When Zr$_2$Ti$_3$NbN$_6$ (#25) is calculated with HISS, the density of states within about 0.4 eV of the Fermi level is 0.330 states/eV per atom.
When a Se-on-vanadium substitution ($\mathrm{Se_{V}}$) in CaV$_2$O$_6$ (#12) (1 in 6) is calculated with GW (G0W0@r2SCAN), the calculated gap between filled and empty levels is 1.889 eV.
We ran hybrid DFT (HSE06) on an In-on-Nb substitution ($\mathrm{In_{Nb}}$) in monoclinic YNbO$_4$ (1 in 4) and found that its lattice constant a is 7.101 Å, its lattice constant b is 11.01 Å, its lattice constant c is 5.156 Å, its mean distance from the doped site to its 4 nearest neighbours is 2.078 Å and its change in volume per atom is 2.393 %.
We ran DFT (LDA) on BeZnCuGaSe$_4$ (#82) and found that its mean electron mass is 0.10 m_e.
We ran DFT (r2SCAN) on Nb$_5$Ge (#65) and found that its volume is 17 Å³/atom.
We ran TASK on a 2D slab of MnSnSe$_4$ (#10) (2 layers) and found that its net moment is 0.5 μB/atom.
We ran r2SCAN+rVV10 on AuTlBr$_4$ (#12) and found that its mean spacing of the layers is 6.428 Å.
When the (010) face of Co$_2$Hf$_3$Ge$_4$ (#12) (6.0 Å film) is calculated with DFT-PBEsol, the net moment is 0.1 μB/atom.